According to r2SCAN+rVV10//rev-vdW-DF2, CH3C(CH2)NH2* → CH3C(CH)NH2* + H*, Al/Cu-terminated θ-CuAl2(101) (remark: not checked against measurements) has an energy of reaction with all species adsorbed separately of -0.18 eV.
According to rev-vdW-DF2, an ordered monolayer of the alkyne C8H6 (R-C≡CH → RCC* + ½ H2, R = phenyl) on pristine Ag(111) (4.63 molecules/nm², 2 per cell) has an average number of bonds between adsorbate and surface, Nb of 3 per molecule and a mean bonding distance between carbon in the molecule and silver in the surface of 2.26 Å.
At the r2SCAN molecular dynamics level, one impact of a neutral 50 eV Ar atom on partially Cl-substituted H–Si(111), one H per top Si atom before 7.8 H→Cl exchanges per nm² (normal incidence aimed 1.72 Å from Cl and 1.72 Å from Si, the first 2.1 Å above the top and the second at the top, slab at 0 K, at F_max on the projectile) (remark: the slab is thin for this impact; one trajectory, not a mean) shows a signed depth of the projectile from the uppermost host atom (positive downward) of 2.70 Å.
According to HISS, C on O's site with added H near the interface of amorphous HfO2 on amorphous In2O3 (2.3 Å into the amorphous In2O3 from interface 1) (remark: one site in one model; one charge is only metastable; a nearby site is lower; a lower state of another sort isn't counted; includes a wider rearrangement of the stack; an unsure charge correction; the same calculation in HSE06 missed its lab check) has a +5/+4 trap level above the valence band edge of amorphous In2O3 of 4.79 eV.
At the HSE06 level, Mg on Al's site next to Zr on Al's site in α-Al2O3 in R-3c (charge +1, spin 1/2, about C1 symmetry, nucleus: Mg with 6 O at 1.89 to 2.37 Å, part of the defect, 2.37 Å from the atom with the most spin) (remark: the isotropic part lacks core polarization) shows a principal value of A(²⁵Mg) with the lowest magnitude of 1.19 MHz, a ²⁵Mg principal hyperfine coupling constant of intermediate magnitude of 2.36 MHz and a principal value of A(²⁵Mg) with the greatest magnitude of 2.37 MHz.
At the r2SCAN level, MgZnO2 (Pmc21) with Mo on 3.12% of the Zn sites (6.6×10²⁰ cm⁻³) (ordered alloy, periodic array of neutral dopants, at the undoped r2SCAN lattice, site symmetry 1, no spin-orbit coupling) (remark: not checked against measurements; another form is close in energy, and other methods may prefer it) shows a calculated first moment of the majority-spin Mo d-derived in-gap band, measured from the VBM of 1.67 eV, a calculated bottom of the majority-spin molybdenum d band inside the band gap above the valence-band edge of 1.56 eV, a calculated highest energy of the majority-spin Mo d-like gap state above the top of the valence band of 1.77 eV, a majority-spin in-gap Mo d level occupation of 100 % and a Mo contribution to the Mo d level within the band gap, majority-spin channel of 77 %.
At the PBEsol ΔSCF on r2SCAN+rVV10 geometries level, a C atom (bonded to 2 H and 2 C; one of 5 alike) of intact adsorbed (1,5-cyclooctadiene)(ethylcyclopentadienyl)iridium on Ir(111)-(2×2) with 0.25 ML of O in fcc sites (θ = 0.98 nm⁻²) (remark: not checked against measurements; the hole is probably overscreened in this small cell; a charge-transfer final state, so the main line may lie higher) shows a core-level C 1s binding-energy shift (relative to C bonded to 2 H and 2 C in gaseous Ir(EtCp)(cod), a mean over 5 such atoms, after adding the adsorbate-free surface's work function) of 1.07 eV.
At the scalar-relativistic PBE0 level, an isolated neutral Os–Hg atom pair (ΔE = E_pair − ΣE_atom, lowest electronic state identified) (remark: not checked against measurements; lacks spin-orbit coupling, which matters here) shows an E_int at R = 2 Å of 4.605 eV, an E_int at R = 2.2 Å of 1.491 eV, an E_int at R = 2.4 Å of 0.246 eV and an E_int at R = 2.6 Å of -0.155 eV.
At the rev-vdW-DF2 level, B in a subsurface interstice of the Mo/Si-terminated tetragonal MoSi2(110) slab (1.9 × 10¹⁴ B atoms/cm², most stable position in the 2.15–4.3 Å depth range) shows a signed vertical distance of B above the clean slab's top atoms of -3.36 Å, a distance from the boron atom to its nearest silicon neighbor of 1.99 Å and a Bader net atomic charge Q(B) of -1.87 e.
At the PBEsol level, the band of the rock of NH2 bonded to Si (3 modes per cell) at the reacting site before the step N-H* + Si(nPr)(OMe)3 → N-Si(nPr)(OMe)2* + MeOH on NH2/NH-terminated β-Si3N4(0001) (6.0 NH2 nm⁻², 6.0 NH nm⁻²) (lateral cell size 1.5 nm²) (remark: not checked against measurements; rough, from few k-points) shows an infrared band strength per cell, summed over the two in-plane axes of 370 km/mol.
According to LAK on r2SCAN geometries, ZnTe (F-43m) with Li on 3.12% of the Zn sites (5.6×10²⁰ cm⁻³) (periodic array of neutral dopants, at the undoped r2SCAN+rVV10 lattice, no spin-orbit coupling) (remark: not checked against measurements) has a L-valley offset from the conduction band edge in the undoped material of 0.255 eV and a change from undoped to doped in the band-edge-referenced energy of the L conduction valley of -0.001 eV.
According to HSE06 on r2SCAN geometries, a Ga atom (bonded to 4 O; 3.67 Å from the defect) at interstitial H (charge +1; as a hydroxyl; nearest metals Ga at 2.3 Å, Ga at 2.6 Å, Ga at 2.7 Å, Ga at 2.7 Å and Ga at 2.9 Å) in amorphous Ga2O3 (remark: such values missed their lab check; a learned potential made the glass; the sign means little, as η is near 1) has a C_Q(⁷¹Ga) of -21.1 MHz.
According to r2SCAN+rVV10, the removal of one surface atom as MoBr4(g) on initially bare Mo(211), after adsorbing 8.3 Br per nm² (0.97 nm² cell) (remark: not checked against measurements; an upper bound; r2SCAN+rVV10's magnetism here may be an artefact) has a lowest-energy removal cost among the sites examined, any ligands taken off the surface of 8.56 eV.
At the ωB97X-D3(BJ) level, the transition state of the gas-phase protolysis NbH3Cp2 + HI → NbH2Cp2I + H2 (via the spin-singlet route) shows an absolute value of the imaginary frequency of 462 1/cm, a Nb–H bond length (additional bond between the reactants) of 2.67 Å, a Mayer bond index of the additional Nb–H bond joining the two reactants of 0.14 and a q_Hirshfeld (first reactant fragment) of 0.55 e.
At the r2SCAN level, an O atom (bonded to 3 In and 1 Zn; 2.91 Å from the defect) at an O vacancy with one H 4.1 Å away (charge +1; as H on metal; the missing O was bonded to 4 In; the metals nearest to the vacant site are In at 2.2 Å, In at 2.3 Å, In at 2.5 Å, In at 2.7 Å and Zn at 2.9 Å) in amorphous In-Zn oxide (In:Zn = 5:1) (remark: not checked against measurements; a learned potential made the glass; without the cell's charged background, about 0.2 eV higher per unit of positive charge; with the core hole its sign may differ) shows an O 1s binding energy shift without final-state effects, relative to the O average in the defect-free film of 0.00 eV and an O 1s BE shift (initial state only, same atom, defective minus pristine) of 0.02 eV.
At the HSE06 at r2SCAN's lattice level, the complex formed by a Hf-for-Al substitution and a H interstitial in rhombohedral lanthanum aluminate (charge 0, C1 symmetry, local vibrational mode: the highest of 3 found about its light atoms, mainly a stretch of Hf-H) shows a harmonic frequency ω of 1646 1/cm.